First-principles data

## monoclinic HfO2 (space group P21/c), C on O's site next to interstitial Cu, charge -1, at a 4-fold site of O, C1 symmetry
PBEsol at r²SCAN's lattice results
bond length C-Cu (at the defect): 1.908 Å